{"compound": "In3GaSe4", "space_group": "Pm", "system": "sheet, 2 layers", "method": "HSE06@PBE", "calculated energy gap [eV]": 1.73}
{"compound": "CrGaSe3", "space_group": "P21/m", "system": "sheet, 1 layer", "method": "HISS", "conduction band minimum below the vacuum level [eV]": 4.51}